We ran r2SCAN+rVV10 on Mg$_2$PI in R$\bar{3}$m, rhombohedral and found that its calculated least direct gap is 2.02 eV. When CoCl in P63/mmc is calculated with r2SCAN+rVV10, the density is 5.04 g/cm³, the energy above competing phases is 417 meV/atom and the cohesive energy is 3.54 eV/atom. When Y$_4$OsBr$_4$ in C2/c, monoclinic (without spin polarization) is calculated with GGA-PBE, the volume is 29.4 Å³ per atom. When Tl$_2$PdSe$_2$ in Cmc2$_1$, orthorhombic is calculated with r2SCAN+rVV10, the volume is 26.5 Å³ per atom. We ran r2SCAN+rVV10 on MgNiFe2O6 in R-3 and found that its formation energy is -1.76 eV per atom. When Hf(AsO4)Cl in C2/m is calculated with r²SCAN, the density is 6.02 g/cm³, the energy above competing phases is 26 meV/atom and the cohesive energy is 5.37 eV/atom. When Na$_3$GdI$_6$ in C2/m, monoclinic is calculated with GGA-PBE, the density is 3.96 g/cm³, the energy above competing phases is 3 meV/atom and the cohesive energy is 2.83 eV/atom. We ran the free ion's multiplets on NpSe$_3$ in Pm$\bar{3}$n, cubic and found that its free f ion's effective moment at 300 K is 2.9 μB.